Sc_Y (10-fold site) in Y3Pd2 (#148) (1/18 substitution) was studied in r2SCAN+SOC (remark: doubtful: it includes the strain energy of another functional's geometry), where its energy of substitution equals 0.06 eV.
A neutral Al vacancy (site 1 of 3) in InAl3PAs3 (P3m1) (32-atom cell) was studied in SCAN+rVV10 (remark: doubtful: the moment doesn't fit the electron count, so bands are partly filled on this k-mesh), where its net spin magnetisation per cell equals 1.556 μ_B and its maximum atom-resolved spin moment equals 0.206 μ_B.